Calculated properties

Crystal & Space group & System & Theory & Result & expt. \\
\hline
Ta$_{4}$Ge & C2 & - & r2SCAN meta-GGA & formation energy per atom -0.15 eV per atom & - \\
SrHf$_{2}$CoP$_{4}$ & R3m & - & r²SCAN+rVV10 & net magnetization 0.00 μB/atom & - \\
CuTe & P$\bar{3}$m1 & no spin & r²SCAN+rVV10 & mass density 6.62 g/cm³; E$_{coh}$ 3.39 eV per atom; N(E$_{F}$) 0.393 per eV per atom & CuTe (Pmmn): cohesive energy 578 kJ/mol (heats of formation); CuTe (orthorhombic, Pmmn): density 7.09 g/cm³ (298 K) \\
B5C36N5 & Cm & - & HSE06 hybrid DFT & theoretical E$_{g}$ 0.00 eV & - \\
YTi$_{4}$N$_{5}$ & R$\bar{3}$m & - & r2SCAN meta-GGA & formation energy per atom -1.81 eV per atom & - \\
ZnBe$_{2}$S$_{3}$ & P2$_{1}$ & - & r²SCAN+rVV10 & mass density 3.13 g/cm³; E$_{hull}$ (compound itself excluded from the hull) 18 meV atom⁻¹; E$_{coh}$ 4.25 eV per atom & - \\
MnBe$_{3}$ & R$\bar{3}$m & - & r2SCAN meta-GGA & mass density 3.67 g/cm³; E$_{hull}$ (compound itself excluded from the hull) 30 meV atom⁻¹; E$_{coh}$ 3.81 eV per atom; N(E$_{F}$) 0.18 per eV per atom & - \\
PON & I2$_{1}$2$_{1}$2$_{1}$ & - & r²SCAN+rVV10 & bulk modulus K 60 GPa & PON (cristobalite-type, I-42d): bulk modulus 83 GPa (298 K, nonhydrostatic compression, Birch-Murnaghan fit spanning a subtle transition at 12-20 GPa, synchrotron X-ray diffraction) \\